Computed values

intermediate in the gas-phase ligand-exchange reaction Ti(CH3)2Br2 + Al(CH3)3 → Ti(CH3)3Br + Al(CH3)2Br, singlet state, after bond formation but before bond cleavage by ωB97X-D3(BJ) -> r_Ti–Br (bond cleaved in the reaction) 2.64 Å, Mayer bond index of the Ti-Br bond that the reaction cleaves 0.59, r_Al–C (bond cleaved in the reaction) 2.05 Å, Mayer bond index of the Al-C bond that the reaction cleaves 0.68, d(Ti–C) for the bond formed by the reaction 2.40 Å, Mayer bond order (MBO) of the Ti–C bond created during the reaction 0.52